First-principles data

Formula	Symmetry	Case	Functional	Remark	Result	observed
trigonal Mg2HgZn5S8 (magnesium mercury zinc sulfide)	#156	sulfur-site phosphorus (site 3 of 8), 1 out of 24	B1WC	-	theoretical gap between the highest occupied and lowest unoccupied levels 0.000 eV	-
Nb5W4Mo	P4/mmm	(110) surface, 9.1 Å film	HSE06	-	work function 4.7 eV	-
monoclinic ordered WSe0.5Te1.5	#11	atomically thin sheet, 1-layer	HSE12s	-	theoretical minimum vertical band gap 1.469 eV	-
monoclinic intermetallic Ba2Fe3CuGa10	#8	-	MGGAC	-	net spin moment 0.4 Bohr magnetons per atom	-
PtPdSi4	R-3m	(11-20) surface, 8.2 Å film	r²SCAN	-	theoretical energy gap 0.0 eV	-
cubic Sc2Ir6B (scandium iridium boride)	#225	(111) face, 18.4 Å thick film	r2SCAN+SOC	-	mean density of states in a window of roughly ±0.2 eV centred on E_F 0.666 states/eV per atom	-
tetragonal intermetallic CrCuAl	#129	(100) face, 8.8 Å thick film	r2SCAN+rVV10	-	work function 4.1 eV	-
tetragonal intermetallic Au3Ag2	#83	neutral silver-site vacancy, 30-atom host supercell	PBEsol	-	mean density of states in a window of roughly ±0.4 eV centred on E_F 0.255 states/eV per atom	-
tetragonal intermetallic NbPd6Sn	#123	neutral niobium-site vacancy, 32-atom host supercell	MS1	-	mean density of states in a window of roughly ±0.4 eV centred on E_F 0.409 states/eV per atom	-
monoclinic BiSbGe2O7	#5	-	r²SCAN	-	atomic volume 14 Å³/atom	-
triclinic ZnCd3Ge4N8	#1	-	SevenNet-0 (machine-learned potential)	-	transverse wave speed c_T in a polycrystalline solid 3.179 km s⁻¹; Debye characteristic temperature from elastic data 448.4 K	-
trigonal Ga7AlTe3Se5	#156	selenium-site bromine (site 2 of 5), 1 out of 15	DD-r2SCANH	doubtful	theoretical width of the largest electronic gap close to E_F 0.701 eV; total spin magnetic moment of the cell 1 μB	-
cubic intermetallic FeCo2Ga	#225	cobalt-site antimony, 1 out of 16	MACE-MPA-0 (machine-learned potential)	-	substitution energy E_sub 3.0 eV	-
B-tantalum(V) oxide	-	-	MS2	doubtful: it includes the strain energy of another functional's geometry	enthalpy of formation -2.9 eV atom⁻¹	Ta2O5 (phase not stated): formation enthalpy = -489 kcal/mol, or -3.029 eV/atom (298 K)
B6N5P	Pmm2	neutral B vacancy (site 4 of 4), 48-atom cell, from the pure elements	HSE06	doubtful: it includes the strain energy of another functional's geometry	defect formation enthalpy ΔH_f 0.2 eV	-
triclinic TiS2I2	#2	atomically thin sheet, 1-layer	r²SCAN	-	electron affinity (EA) 5.0 eV	-
TaNb2W8	C2/m	(001) surface, 6.9 Å film	PBEsol	-	surface energy γ 3.8 J m⁻²	-
RuPtNiAl3	P4mm	(110) surface, 8.6 Å film	PBEsol	-	work function 4.9 eV	-
tetragonal intermetallic Ru2Co2CuAl5	#123	(101) face, 11.6 Å thick film	PBEsol	doubtful	spin polarization P close to the Fermi level -17.52 %	-
hexagonal Y4SnC2Bi	#187	(11-20) face, 7.2 Å thick film	HISS	-	work function 2.4 eV	-
VPd2Zn	P4/mmm	(110) surface, 7.7 Å film	r²SCAN	-	mean nearest-neighbour distance 2.646 Å; film thickness measured between the outermost atomic centers 6.170 Å; minimum nearest-neighbour distance 2.620 Å	-
rhombohedral Ta3MoS7Se	#160	neutral nitrogen interstitial defect, 36-atom cell, chemical potentials of the pure elements	r2SCAN+D3(BJ)	-	defect formation enthalpy ΔH_f 1.5 eV	-
rhombohedral MgIn2VO6 (magnesium indium vanadium oxide)	#146	neutral vanadium-site vacancy, 40-atom host supercell	r²SCAN	-	average displacement of first-nearest-neighbor atoms away from the defect site 0.273 Å; maximum displacement of a host atom from its unrelaxed position 0.360 Å	-
rhombohedral intermetallic Ba2PdCuAl6	#166	neutral antisite aluminum on the copper sublattice, 40-atom host supercell	PBEsol	-	mean density of states in a window of roughly ±0.4 eV centred on E_F 0.331 states/eV per atom	-
monoclinic intermetallic Ta6W5Al	#12	tungsten-site rhenium (site 3 of 3), 1 out of 10	LDA	doubtful: it includes the strain energy of another functional's geometry	substitution energy E_sub -0.7 eV	-
monoclinic Sn2OF2	#12	neutral tin-site vacancy (3-fold site), 30-atom host supercell	r2SCAN+rVV10	-	average displacement of first-nearest-neighbor atoms away from the defect site 0.422 Å; maximum displacement of a host atom from its unrelaxed position 1.267 Å	-
triclinic BiSb3Se8	#1	-	r2SCANh	doubtful: it includes the strain energy of another functional's geometry	excess enthalpy over a mechanical mixture of C2/m SbSe2 and C2/m BiSe2 1.229 meV per atom	-
LaZnGa3	P-1	neutral Ga vacancy (5-fold site), 30-atom cell	HSEsol	-	mean density of states in a window of roughly ±0.4 eV centred on E_F 0.282 states/eV per atom	-
monoclinic Hf4Ta4GaSi3 (hafnium tantalum gallium silicide)	#3	-	HSE06	-	enthalpy of formation -0.6 eV atom⁻¹	-
triclinic NaIBr3	#2	-	N12-SX	-	theoretical energy gap 2.6 eV	-
monoclinic ZnInGaSe2Te2	#5	-	PET-OMat-S (machine-learned potential)	-	atomic volume 30 Å³/atom	-
monoclinic In2S5 (indium sulfide)	#12	-	PET-MAD-S 1.6+D3(BJ) (machine-learned potential)	-	shear modulus (VRH average) 12.32 GPa; isotropic Young's modulus in the Voigt–Reuss–Hill (VRH) scheme 31.35 GPa; highest zone-center phonon frequency of the computed cell 385.4 cm^-1; Poisson's ratio from the Hill-averaged bulk and shear moduli 0.273	-